First-principles data

HSE12 gives Na₂MnSiSe₄ (P4̄, no. 81) a total magnetic moment per atom of 0.0 μ_B/atom.

r²SCAN predicts that YCrFeCoC (Pmmm, no. 47) (-4.5% biaxial strain in (001), no Poisson relaxation) has a total magnetic moment per atom of 0.7 μ_B/atom.

r²SCAN predicts that γ-manganese monosulfide (↑↑↓↓ spin order) has a total magnetic moment per atom of 0.0 μ_B/atom.

r²SCAN predicts that RuCo₆Ag₃ (P3m1, no. 156) (uniaxially strained by +3.6% along [11̄00], zero transverse strain) has a total magnetic moment per atom of 1.1 μ_B/atom.

r²SCAN gives MnCo₂Pt₄Ni (P2/m, no. 10) a total magnetic moment per atom of 1.3 μ_B/atom.

r²SCAN predicts that Co₅Al (P6̄2m, no. 189) (at 8 GPa) has a total magnetic moment per atom of 1.4 μ_B/atom.

mBEEF predicts that PbCrF6 (R-3m) has a total magnetic moment per atom of 0.2 μ_B/atom.

r²SCAN predicts that NiTi (P31m, no. 157) (ε_[0001] = +1%, uniaxial) has a total magnetic moment per atom of 0.2 μ_B/atom.

r²SCAN+rVV10 predicts that LaCrCl₂F₄ (I4/mmm, no. 139) (magnetic moments reversed on every other (110) plane) has a total magnetic moment per atom of 0.0 μ_B/atom.

HSE06 predicts that BeFe₂Si (P4/mmm, no. 123) (remark: doubtful: it relaxed to a cell whose proportions differ from the given one's by over 8%) has a total magnetic moment per atom of 1.3 μ_B/atom.

HSE06 gives HfFe₄Co (F4̄3m, no. 216) a total magnetic moment per atom of 2.1 μ_B/atom.

r²SCAN+D3(BJ) predicts that TiV₃Te₈ (R3̄m, no. 166) (120° magnetic order) has a total magnetic moment per atom of 0.0 μ_B/atom.

vdW-DF-C09 predicts that CrPd2Au6 (C2/m) has a total magnetic moment per atom of 0.4 μ_B/atom.

r²SCAN predicts that CoNi₄Cu₂ (C2/m, no. 12) has a total magnetic moment per atom of 0.6 μ_B/atom.

OFR2 predicts that Fe₈Al₃ (R3̄m, no. 166) (moments aligned ferromagnetically) has a total magnetic moment per atom of 1.5 μ_B/atom.

r²SCAN gives MnFe₈Pt₃ (Pmmm, no. 47) (remark: not the ground state; doubtful: it relaxed to a cell whose proportions differ from the given one's by over 8%) a total magnetic moment per atom of 2.4 μ_B/atom.

r²SCAN predicts that CrZnO₂ (R3̄m, no. 166) has a total magnetic moment per atom of 0.6 μ_B/atom.

MN15-L predicts that Rb₂KRuF₆ (Fm3̄m, no. 225) has a total magnetic moment per atom of 0.1 μ_B/atom.

PBE gives TaMnP (Pnma, no. 62) a total magnetic moment per atom of 0.0 μ_B/atom.

PBEsol gives Ni₆Mn₅Fe (C2/m, no. 12) (remark: doubtful) a total magnetic moment per atom of 0.8 μ_B/atom.

PBEsol gives HfZrCr₆N₈ (Fmmm, no. 69) (fixed HfZrTi₆N₈ cell) a total magnetic moment per atom of 1.0 μ_B/atom.

SCAN gives YMnRh2 (P4/mmm) a total magnetic moment per atom of 1.2 μ_B/atom.

mBEEF predicts that Rb4RuO4 (C2/m) has a total magnetic moment per atom of 0.2 μ_B/atom.

r²SCAN+D3(BJ) gives V₂TiReS₈ (Pmm2, no. 25) (ordering with Pmm2 symmetry, 57% of pairs unlike) a total magnetic moment per atom of 0.1 μ_B/atom.

HSE06 predicts that CoMn (P4/mmm, no. 123) has a total magnetic moment per atom of 0.9 μ_B/atom.

SOGGA gives vanadium(II) sulfide (P6₃mc, no. 186) (↑↓↑↓ spin order) a total magnetic moment per atom of 0.0 μ_B/atom.

HSE06 predicts that V₃CoGaTe₈ (R3m, no. 160) (remark: doubtful: the cell's symmetry or starting geometry may have kept it from a lower structure) has a total magnetic moment per atom of 0.4 μ_B/atom.

HSE06 gives CoNi₂Ga (P4/mmm, no. 123) (under biaxial strain of -2% in the (001) plane) a total magnetic moment per atom of 0.7 μ_B/atom.

PBEsol+SOC gives Pd8Mn (I4/mmm) a total magnetic moment per atom of 0.6 μ_B/atom.

SOGGA gives Mn2FeAl3 (P4/mmm) (+2% biaxial strain in the (001) plane) a total magnetic moment per atom of 0.0 μ_B/atom.

BEEF-vdW gives Sc₂ZrTiCo₄ (P4/mmm, no. 123) a total magnetic moment per atom of 0.3 μ_B/atom.

MS-B86bl gives Fe₅Pt₂PdNi₂ (P4/mmm, no. 123) a total magnetic moment per atom of 1.7 μ_B/atom.